DFT results

formula & symmetry & method & atomic volume [Å^3/atom] \\
\hline
HfPd & P21/m, monoclinic & vdW-DF2 & 20.0 \\